orthorhombic ZnY [Cmcm, no. 63] / r2SCAN meta-GGA / magnetic moment at the Y site 0.14 Bohr magnetons
Cs2NpB2O7 [C2/c] / HSE06 hybrid DFT / calculated lowest direct bandgap 3.84 eV